## the gas-phase dissociation WCpH2⁺ → WCpH⁺ + H
ωB97M-V//ωB97X-D3(BJ) results
remark: not checked against measurements
dissociation energy at 0 K: 2.55 eV